Simulation summary

We ran r²SCAN on a Tc substitutional on Si in beta-Si3N4 (space group P6_3/m, no. 176) (N↑ − N↓ equivalent to 2 μB at q = +1 and 1 μB at q = 0) (remark: such barriers missed their lab check, and real ones can be far lower) and found that its classical hole trapping barrier from configuration-coordinate potential energy curves, defect charge 0 before capture is 0.26 eV and its Marcus barrier for hole capture in charge state 0 is 0.24 eV.
When a N substitutional on O adjacent to a N substitutional on O in baddeleyite-type HfO2 (at O sites with 4 Hf neighbors (average 2.20 Å) and 4 Hf neighbors (average 2.20 Å), spin moment 0 μB in the 0 charge state and 1 μB in the -1 charge state, with the 0 charge state in a metastable structure) is calculated with r²SCAN (remark: one charge is never the lowest (negative U); a lower electronic state was found; the carrier changes its orbital on the way; from an extrapolated curve; such barriers missed their lab check, and real ones can be far lower), the ΔEb for electron capture, q = 0 (classical, from potential energy curves along the configuration coordinate) is 0.01 eV.
When vanadium (V, which isn't a vacancy) on Al's site in alpha-Al2O3 (space group R-3c) (net spin 2 μB at charge 0 and 3 μB at charge -1) is calculated with HISS (remark: such barriers missed their lab check, and real ones can be far lower), the ΔEb for electron capture, q = 0 (classical, from potential energy curves along the configuration coordinate) is 1.46 eV and the electron capture barrier from Marcus theory (initial charge state 0) is 1.43 eV.
When an As substitutional on N adjacent to an As substitutional on N in gallium nitride (GaN) (N↑ − N↓ equivalent to 1 μB at q = +1 and 0 μB at q = 0) is calculated with HSE (remark: such barriers missed their lab check, and real ones can be far lower), the ΔEb for electron capture, q = +1 (classical, from potential energy curves along the configuration coordinate) is 0.55 eV, the electron capture barrier from Marcus theory (initial charge state +1) is 0.80 eV and the Marcus barrier for hole capture in charge state 0 is 0.19 eV.
We ran HSE on interstitial N in HfZrO4 (space group Pc) (net spin 1 μB at charge +4 and 0 μB at charge +3, in a metastable form at charge +4) (remark: one charge is never the lowest (negative U); the host also self-traps holes; from an extrapolated curve; such barriers missed their lab check, and real ones can be far lower) and found that its classical hole trapping barrier from configuration-coordinate potential energy curves, defect charge +3 before capture is 0.20 eV and its Marcus barrier for hole capture in charge state +3 is 0.21 eV.
We ran HISS on a P substitutional on O in beta-Ga2O3 (on the O site with 4 Ga neighbours at a mean 2.01 Å, and after taking an electron on the O site with 3 Ga neighbours at a mean 1.87 Å, net spin 0 μB at charge +7 and 1 μB at charge +6) (remark: it has rearranged away from the named sites; the same atoms are lower as another defect; one charge is never the lowest (negative U); an unsure charge correction; one vibration describes it poorly; the host also self-traps holes; such barriers missed their lab check, and real ones can be far lower) and found that its classical hole trapping barrier from configuration-coordinate potential energy curves, defect charge +6 before capture is 0.06 eV.
When interstitial H adjacent to a Ge substitutional on Si in 4H-SiC (space group P6_3mc, no. 186) (Si_k site, net magnetic moment 1 μB when the charge is 0 and 0 μB when it is -1) is calculated with DD-r2SCAN (remark: one charge is never the lowest (negative U); the pair isn't bound at some charges; from an extrapolated curve; such barriers missed their lab check, and real ones can be far lower), the classical hole trapping barrier from configuration-coordinate potential energy curves, defect charge -1 before capture is 0.28 eV.
We ran DD-r2SCAN on a missing Ti atom in rutile TiO2 (spin-polarized, total moment 0 μB at charge state -2 and 1 μB at charge state -3, not the lowest-energy structure but a metastable one at charge state -3) (remark: one charge is never the lowest (negative U); the carrier moves to other atoms on the way, and a lower barrier may exist; depends on the cell's size; such barriers missed their lab check, and real ones can be far lower) and found that its ΔEb for electron capture, q = -2 (classical, from potential energy curves along the configuration coordinate) is 0.00 eV and its electron capture barrier from Marcus theory (initial charge state -2) is 0.01 eV.